formula & space group & case & functional & remark & highest phonon wavenumber at q = 0 (without LO–TO splitting) [1/cm] \\
\hline
NiSi2 & Fm-3m & +2% biaxial strain in the (111) plane & SevenNet-l3i5 (machine-learned potential) & without LO-TO splitting & 272 \\
RuCoMnNi & Pmmm & - & GGA-PBE & without LO-TO splitting & 251 \\